Formula, Space group, Method, Remark, Formation energy referenced to the Cmcm phases of WAs and TaAs [meV per atom]
TaW5As6 (tantalum tungsten arsenide), "Amm2, #38", rVV10, doubtful: it includes the strain energy of another functional's geometry, 11.12
TaWAs2, Amm2, vdW-DF-C09, doubtful: it includes the strain energy of another functional's geometry, 5.842